{"formula": "ScPb2NbO6", "sg": "Amm2", "case": "neutral interstitial Nb, 30-atom cell", "xc": "r2SCAN", "net spin moment of the cell [μB]": 0.993, "largest spin moment on one atom [μB]": 0.648}
{"formula": "In2O3", "sg": "Pbcn", "case": "(100) surface, 8.0 Å film", "xc": "PBEsol", "electron affinity [eV]": 4.69, "lab value": "In2O3 (Ia-3): electron affinity 4.3 eV"}
{"formula": "HfZrTi2O8", "sg": "Cmm2", "case": "Bi substituting for Hf, 1 in 4", "xc": "r2SCAN+D3(BJ)-ATM", "net spin moment of the cell [μB]": 1, "largest spin moment on one atom [μB]": 0.116}
{"formula": "GaAlNAs", "sg": "P3m1", "xc": "RPBE", "density of states within about 0.2 eV of the Fermi level [states/eV per atom]": 0.100}